Computed values

Calculations on a (110)-oriented surface of Co₂Ni in I4/mmm (8.6-Å-thick slab) with AM05 yield a computed energy band gap of 0.00 eV. Calculations on rhombohedral NdOF in R-3m with r2SCAN+SOC yield a computed energy band gap of 1.82 eV. With HSE06, we obtain for a (11-20)-oriented surface of ordered Sr₀.₂₅Ca₀.₇₅Cu in P3m1 (4.2-Å-thick slab) a computed energy band gap of 0.00 eV. Calculations on the (100) surface of Sc4TiO4Se4 in C2/m (6.6 Å film) with HSE12s yield a computed energy band gap of 0.00 eV.